LaIrH₆ (#166), under biaxial strain of +2.4% in the (112̄0) plane, other dimensions fixed | DFT (PBEsol) | static dielectric constant ε0 34.1